Simulation summary

tetragonal PtCo(001) surface (P4/nmm, #129), t_film = 14.4 Å; LDA; computed band-gap energy: 0.0 eV; vs observed: bulk PtCo (P4/mmm): band gap 0 eV (metallic, no gap)
YBa2S3, thin film exposing the (010) face, slab thickness of about 13 Å, indexed in the ordered cell, S atoms nearest the surface replaced with O; r²SCAN; mean density of states in a window of roughly ±0.2 eV centred on EF: 0.535 states/eV per atom
CdHg4ZnS6 (Cm); Stillinger-Weber (force field); G_VRH: 26.17 GPa; E_Hill: 69.50 GPa; Hill-averaged Poisson ratio: 0.328; polycrystalline P-wave velocity: 3.900 km s⁻¹; S-wave velocity of the polycrystalline material: 1.973 km s⁻¹; ΘD (elastic): 227.9 K
Hf3VTe8 (R-3m); rev-vdW-DF2 (remark: doubtful); mean density of states in a window of roughly ±0.4 eV centred on EF: 0.574 states/eV per atom; highest spin magnetic moment among all atomic sites: 0.000 Bohr magnetons; DOS spin polarization near EF: 39.47 %
tetragonal SnGa2Au5La (P4/mmm, #123); r2SCAN+SOC; mean density of states in a window of roughly ±0.4 eV centred on EF: 0.383 states/eV per atom
monoclinic ordered In2S1.5Se1.5(100) surface (C2, #5), t_film = 19.6 Å; r²SCAN; IP: 6.2 eV
hexagonal Pt2LaSrP2 (P63/mmc, #194); r2SCAN+D3(BJ); mean density of states in a window of roughly ±0.4 eV centred on EF: 0.304 states/eV per atom
monoclinic TaZrHf2S8 (P2/m, #10), neutral S vacancy (V_S) (site 3 of 4), 24 atoms/cell; rev-vdW-DF2; mean density of states in a window of roughly ±0.4 eV centred on EF: 0.460 states/eV per atom
tetragonal zirconium monosulfide (P4/nmm, #129), Zr-site Sc (Sc_Zr), site fraction 1/16; r²SCAN; substitution energy E_sub: -0.8 eV
tetragonal Al7Cu (P4/mmm, #123), Cu-site Mn (Mn_Cu), site fraction 1/8; PBEsol; substitution energy E_sub: -0.3 eV
trigonal TlNaSbCl6 (P312, #149), neutral O at an interstitial site (O_i), 27-site supercell, all Δμ = 0 relative to the elemental phases; r²SCAN; defect formation enthalpy ΔHf: 0.0 eV
IrGe4 (P3121), Re substituting for Ge (site 2 of 3), 1 in 24; PET-OMat-S (machine-learned potential); substitution energy E_sub: 2.0 eV
Ba2Ca2Ag4TeS3F4 (I4mm); HSE06; formation energy referenced to the P4mm phases of BaCaAg2Te2F2 and BaCaAg2S2F2: 26.42 meV atom⁻¹
Pb4SnSSe4 (R3m), As substituting for S, 1 in 4; r²SCAN (remark: doubtful); substitution energy E_sub: 1.4 eV
monoclinic Al4Mo (Cm, #8), Al-site Sn (Sn_Al) (site 6 of 7), site fraction 1/24; PBEsol; mean density of states in a window of roughly ±0.4 eV centred on EF: 0.313 states/eV per atom
trigonal Ge2As2Te5 (P-3m1, #164), Te-site Pb (Pb_Te) (next to 3 As), 20% Pb substitution; r2SCAN+rVV10; computed E_LUMO − E_HOMO: 0.000 eV